Simulation summary

Q: What does DFT (r2SCAN) give for the (10-1) surface plane of Rb3Au3Zn4 (P21/m, monoclinic)?
A: The surface energy is 0.48 J/m².

Task: estimate the DFT (r2SCAN) result for the (110) surface plane of Co (Fm-3m, cubic).
Answer: surface energy 2.75 J/m²
Experimentally, Co (Fm-3m) has a mean surface energy of 2.282 J/m² (high temperature, near melting point).

Task: estimate the r2SCAN+rVV10 result for the (0001) surface plane of WMoSe4 (P-6m2, hexagonal).
Answer: surface energy 0.18 J/m²

Q: What does DFT (r2SCAN) give for the (114) surface plane of Si2BP (I-42d, tetragonal) (remark: may be polar)?
A: The surface energy is 1.76 J/m².

Task: estimate the DFT (r2SCAN) result for the (001) surface plane of W2B (I4/mcm, tetragonal).
Answer: surface energy 3.18 J/m²

Q: What does DFT (r2SCAN) give for the (111) surface plane of pyrochlore Gd2Mn2O7 (remark: may be polar)?
A: The surface energy is 1.33 J/m².

Q: What does r2SCAN+rVV10 give for the (0001) surface plane of NaLiGa6Sn2P8 (P3m1, trigonal)?
A: The surface energy is 0.50 J/m².

Q: What does r2SCAN+rVV10 give for the (321) surface of Tl2GaAlTe4 (I-42m)?
A: The surface energy is 0.38 J/m².

Q: What does r2SCAN+D3 give for the (110) surface plane of Sr2TiTaO6 (I4/m, tetragonal)?
A: The surface energy is 1.58 J/m².

Task: estimate the DFT (r2SCAN) result for the (110) surface plane of ZrSi (I41/amd, tetragonal).
Answer: surface energy 1.63 J/m²

Task: estimate the DFT (r2SCAN) result for the (111) surface plane of rock-salt InTe.
Answer: surface energy 0.25 J/m²

Task: estimate the DFT (r2SCAN) result for the (10-2) surface of ZnSc8Hf6N15 (C2/m).
Answer: surface energy 1.47 J/m²

Task: estimate the DFT (r2SCAN) result for the (110) surface of Li8Mg3CdSi4Te16 (P-4).
Answer: surface energy 0.40 J/m²

Task: estimate the DFT (PBEsol) result for the (211) surface of Ba4ScO4 (I4/m).
Answer: surface energy 0.38 J/m²

Task: estimate the DFT (r2SCAN) result for the (11-20) surface of CoZn3 (P63/mmc).
Answer: surface energy 1.25 J/m²

Q: What does DFT (r2SCAN) give for the (001) surface plane of Tm4As3S3 (P4mm, tetragonal) (another cut)?
A: The surface energy is 0.83 J/m².